DFT results

compound	theory	remark	result
reaction N2* → 2 N* on Ni/Si-terminated NiSi(010) (axes b < a < c)	optB88-vdW//rev-vdW-DF2	the same calculation in rev-vdW-DF2 missed its lab check; a much lower path may exist	activation barrier relative to the adsorbed reactant 1.55 eV; ETS relative to the gas-phase reactant 1.21 eV
elementary step Al(C2H5)3F* + * → Al(C2H5)3* + F* on Al3Ti(110) with Al termination	optB88-vdW//rev-vdW-DF2	the same calculation in rev-vdW-DF2 missed its lab check; only an estimate, as no saddle converged; a reactant or product has no intact minimum	activation barrier relative to the adsorbed reactant 0.80 eV